{"formula": "LuYTi₂O₆", "sg": "P4/mmm", "xc": "PBE", "density [g/cm³]": 6.492, "mean distance to the nearest neighbour [Å]": 2.094, "lattice constant a [Å]": 3.877, "lattice constant c [Å]": 7.754, "mean distance from the Ti site to its 6 nearest neighbours [Å]": 1.939}
{"formula": "CdBeSSe", "sg": "R3m", "xc": "PBEsol", "density [g/cm³]": 4.692, "mean distance to the nearest neighbour [Å]": 2.283, "lattice constant a [Å]": 3.810, "lattice constant c [Å]": 19.63, "mean distance from the Be site to its 4 nearest neighbours [Å]": 2.254}
{"formula": "BaCa3O4", "sg": "C2/m", "xc": "PBEsol", "density [g/cm³]": 4.294, "mean distance to the nearest neighbour [Å]": 2.381, "lattice constant a [Å]": 11.65, "lattice constant b [Å]": 3.496, "lattice constant c [Å]": 6.202, "β of the conventional cell [°]": 100.2}
{"formula": "Sn₃Si₂GeSe₁₂", "sg": "P1", "xc": "PBE", "density [g/cm³]": 4.330, "mean distance to the nearest neighbour [Å]": 2.410, "lattice constant a [Å]": 6.261, "lattice constant b [Å]": 7.477, "lattice constant c [Å]": 11.74, "mean distance from the Se site to its first shell of neighbours [Å]": 2.442}
{"formula": "CdCu₃S₄", "sg": "P3m1", "xc": "PBEsol", "density [g/cm³]": 4.826, "mean distance to the nearest neighbour [Å]": 2.260, "lattice constant a [Å]": 3.694, "lattice constant c [Å]": 12.55, "mean distance from the Cu site to its 4 nearest neighbours [Å]": 2.244}
{"formula": "HfVS₃Se", "sg": "P3m1", "xc": "rev-vdW-DF2", "density [g/cm³]": 5.553, "mean distance to the nearest neighbour [Å]": 2.481, "lattice constant a [Å]": 3.483, "lattice constant c [Å]": 11.51, "mean distance from the V site to its 6 nearest neighbours [Å]": 2.414}
{"formula": "ideal beta-cristobalite GeO₂", "case": "under biaxial strain of +1% in the (110) plane", "expt.": "unstrained GeO2 (phase not stated): density = 4.28 g/cm³", "xc": "PBEsol", "density [g/cm³]": 2.674, "mean distance to the nearest neighbour [Å]": 1.740, "shortest distance from Ge to its first shell of neighbours [Å]": 1.738, "longest distance from Ge to its first shell of neighbours [Å]": 1.744, "strain normal to the (110) plane [%]": -1.044}
{"formula": "HfTaTi₂O₈", "sg": "Pmmm", "xc": "r2SCAN", "density [g/cm³]": 7.085, "mean distance to the nearest neighbour [Å]": 1.999, "lattice constant a [Å]": 3.076, "lattice constant b [Å]": 6.628, "lattice constant c [Å]": 6.704, "mean distance from the Ta site to its 6 nearest neighbours [Å]": 1.998}
{"formula": "WNbCSi", "sg": "R3m", "xc": "r2SCAN", "density [g/cm³]": 9.641, "mean distance to the nearest neighbour [Å]": 2.270, "lattice constant a [Å]": 3.130, "lattice constant c [Å]": 19.30, "mean distance from the Nb site to its 3 nearest neighbours [Å]": 2.179}
{"formula": "CdZn₂Te₃", "sg": "Imm2", "xc": "PBE", "density [g/cm³]": 5.473, "mean distance to the nearest neighbour [Å]": 2.706, "lattice constant a [Å]": 4.461, "lattice constant b [Å]": 13.42, "lattice constant c [Å]": 6.347, "mean distance from the Cd site to its 4 nearest neighbours [Å]": 2.853}
{"formula": "ScGaO₃", "sg": "R3c", "xc": "PBEsol", "density [g/cm³]": 5.108, "mean distance to the nearest neighbour [Å]": 1.959, "lattice constant a [Å]": 5.164, "lattice constant c [Å]": 13.74, "mean distance from the Sc site to its 6 nearest neighbours [Å]": 2.109}
{"formula": "IrNbS", "sg": "Pmn2₁", "xc": "LDA", "density [g/cm³]": 10.10, "mean distance to the nearest neighbour [Å]": 2.391, "lattice constant a [Å]": 3.992, "lattice constant b [Å]": 5.125, "lattice constant c [Å]": 5.096, "mean distance from the Nb site to its 4 nearest neighbours [Å]": 2.515}
{"formula": "MoTi3NbN5", "sg": "I4mm", "xc": "r2SCAN", "density [g/cm³]": 6.736, "mean distance to the nearest neighbour [Å]": 2.116, "lattice constant a [Å]": 3.033, "lattice constant c [Å]": 21.57, "mean distance from the Mo site to its 6 nearest neighbours [Å]": 2.161}
{"formula": "Sr₂TiNbS₆", "sg": "P4/mmm", "xc": "PBE", "density [g/cm³]": 3.775, "mean distance to the nearest neighbour [Å]": 2.582, "lattice constant a [Å]": 4.817, "lattice constant c [Å]": 9.638, "mean distance from the S site to its 2 nearest neighbours [Å]": 2.409}
{"formula": "Hg5S3Se2", "sg": "R-3m", "xc": "PBEsol", "density [g/cm³]": 9.759, "mean distance to the nearest neighbour [Å]": 2.758, "lattice constant a [Å]": 3.916, "lattice constant c [Å]": 48.32, "mean distance from the Hg site to its 6 nearest neighbours [Å]": 2.777}
{"formula": "HfZr3Si2Ge2", "sg": "Pm", "xc": "PBE", "density [g/cm³]": 7.450, "mean distance to the nearest neighbour [Å]": 2.654, "lattice constant a [Å]": 5.357, "lattice constant b [Å]": 3.862, "lattice constant c [Å]": 7.041, "β of the conventional cell [°]": 90.08}
{"formula": "ordered NaCl₀.₈I₀.₂", "sg": "P4/mmm", "xc": "PBE", "density [g/cm³]": 2.414, "mean distance to the nearest neighbour [Å]": 2.948, "lattice constant a [Å]": 8.443, "lattice constant c [Å]": 3.702, "mean distance from the Na site to its first shell of neighbours [Å]": 3.041}
{"formula": "Cu3Au-type MnPd₃", "xc": "PBE", "density [g/cm³]": 10.30, "mean distance to the nearest neighbour [Å]": 2.773, "lattice constant a [Å]": 3.922, "mean distance from the Pd site to its 12 nearest neighbours [Å]": 2.773}
{"formula": "Fe₂CoPdNi₄", "sg": "Pmmm", "xc": "PBEsol", "density [g/cm³]": 9.493, "mean distance to the nearest neighbour [Å]": 2.461, "lattice constant a [Å]": 3.537, "lattice constant b [Å]": 3.590, "lattice constant c [Å]": 7.050, "mean distance from the Pd site to its 12 nearest neighbours [Å]": 2.549}
{"formula": "CrTiN₂", "sg": "P4/mmm", "xc": "PBEsol", "density [g/cm³]": 5.944, "mean distance to the nearest neighbour [Å]": 2.066, "lattice constant a [Å]": 2.940, "lattice constant c [Å]": 4.132, "mean distance from the Ti site to its 6 nearest neighbours [Å]": 2.075}
{"formula": "Sr₂ZrRuO₆", "sg": "I4/m", "xc": "PBEsol", "density [g/cm³]": 6.002, "mean distance to the nearest neighbour [Å]": 2.111, "lattice constant a [Å]": 5.634, "lattice constant c [Å]": 8.078, "mean distance from the Ru site to its 6 nearest neighbours [Å]": 1.972}
{"formula": "Li5Cl4Br", "sg": "R-3m", "xc": "PBEsol", "density [g/cm³]": 2.514, "mean distance to the nearest neighbour [Å]": 2.558, "lattice constant a [Å]": 3.634, "lattice constant c [Å]": 44.44, "mean distance from the Li site to its 6 nearest neighbours [Å]": 2.569}
{"formula": "Fe3Ir6GeSi2", "sg": "P-3m1", "xc": "PBEsol", "density [g/cm³]": 15.26, "mean distance to the nearest neighbour [Å]": 2.498, "lattice constant a [Å]": 4.191, "lattice constant c [Å]": 10.37, "mean distance from the Ir site to its first shell of neighbours [Å]": 2.714}
{"formula": "SnGe3Se4", "sg": "Pm", "xc": "PBEsol", "density [g/cm³]": 5.862, "mean distance to the nearest neighbour [Å]": 2.689, "lattice constant a [Å]": 4.041, "lattice constant b [Å]": 7.987, "lattice constant c [Å]": 5.728, "β of the conventional cell [°]": 91.34}